Simulation summary

| Crystal | Case | Functional | Remark | Result |
|---|---|---|---|---|
| free-standing HfO₂ slab (parent phase: antipolar orthorhombic Pbca, orientation: (001), cation layers: 6) | indexed using lattice constants 10.0 × 5.2 × 5.0 Å, uncoated, 1 V_O and 2 Hf-site La per lateral cell of 52 Å², dopants confined to the second cation plane from the top | r²SCAN on r²SCAN+rVV10 geometries | not checked against measurements; includes a lasting rearrangement of the host | solution energy E_sol of La from hexagonal La₂O₃, with release of monoclinic HfO₂ 0.151 eV per La; doping-induced change in the vacuum level difference (dopant-side surface minus opposite surface) -0.51 eV |
| 6-cation-layer rutile (P42/mnm) TiO₂(110) slab in vacuum | 2 La_Ti and 1 V_O in a bare 2×1 cell of 38 Å², dopants in the first subsurface cation layer | r²SCAN on r²SCAN+rVV10 geometries | not checked against measurements | solution energy (taking up hexagonal La2O3 and giving off rutile TiO2) 0.451 eV per La; doping-induced change in the vacuum level difference (dopant-side surface minus opposite surface) 0.03 eV |